Calculated properties

With LAK, we obtain for chalcopyrite magnesium silicon diphosphide an E_f of -0.54 eV/atom. Calculations on A15 vanadium-gallium with r2SCAN+D3 yield a longitudinal wave velocity v_l of 5.90 km s⁻¹, a v_T of 3.17 km s⁻¹ and a Debye temperature (Θ_D) of 441 K. Experimentally, it has a Debye temperature of 310 K (calorimetric, 0 K value, argon-quenched from 1250 °C).